1. half-Heusler ScNiBi in F-43m: r2SCAN+SOC (remark: The undoped crystal's own electrons and holes change the coefficient by 10 μV/K or more up to 10¹⁸ per cm³ at 300 K, up to 10²⁰ at 600 K and up to 10²⁰ at 900 K, and the second set's often at heavier doping and lower temperature too. Those values, of which some even have their sign reversed, hang on the gap, and on giving electrons and holes the same relaxation time. HSE06 gives these bands a gap of 0.18 eV) undoped Seebeck coefficient with scattering by density of states (300 K) 308 μV/K, undoped Seebeck coefficient with scattering by density of states (600 K) 168 μV/K, undoped Seebeck coefficient with scattering by density of states (900 K) 119 μV/K
2. La5GaTe8 in I-4: HSE06+SOC undoped Seebeck coefficient with scattering by density of states (900 K) -549 μV/K
3. antiperovskite Sr3PbO: HSE06+SOC undoped Seebeck coefficient with scattering by density of states (300 K) 16 μV/K, undoped Seebeck coefficient with scattering by density of states (600 K) 54 μV/K, undoped Seebeck coefficient with scattering by density of states (900 K) 62 μV/K
4. In2GeTe4 in I-42m: HSE06+SOC undoped Seebeck coefficient with scattering by density of states (300 K) -464 μV/K, undoped Seebeck coefficient with scattering by density of states (600 K) -251 μV/K, undoped Seebeck coefficient with scattering by density of states (900 K) -178 μV/K